DFT results

Compound & Space group & System & Functional & Remark & ⁹¹Zr anisotropic hyperfine coupling constant b (A∥ = a + 2b) [MHz] \\
\hline
monoclinic ZrO2 & P21/c, #14 & H interstitial defect (H_i), charge 0, spin 1/2, about C1 symmetry, nucleus: Zr with 7 O at 2.13 to 2.26 Å and 1 H at 2.36 Å, with the most spin & DD-PBE0 on HSE06 geometries & hardly checked against measurements for such a metal; this charge is never the stable one; the orbital term is left out, and may be large; the isotropic part lacks core polarization & -10.9 \\